First-principles data

Q: What does DFT (r2SCAN) give for CaMn6GaGe5 in P-6m2?
A: The PDOS(EF) of calcium 3d orbitals per eV per atom of Ca is 0.22, the PDOS(EF) of manganese 3d orbitals per eV per atom of Mn is 0.58, the PDOS(EF) of gallium 4s orbitals per eV per atom of Ga is 0.026, the PDOS(EF) of gallium 4p orbitals per eV per atom of Ga is 0.15, the PDOS(EF) of germanium 4s orbitals per eV per atom of Ge is 0.024 and the PDOS(EF) of germanium 4p orbitals per eV per atom of Ge is 0.23.

Task: estimate the DFT (r2SCAN) result for tetragonal Ca₂Au₃Zn₅ intermetallic in P-4m2, No. 115.
Answer: Bader volume averaged over Ca sites 14.0 Å^3, Bader volume averaged over Au sites 25.7 Å^3 and Bader volume averaged over Zn sites 17.9 Å^3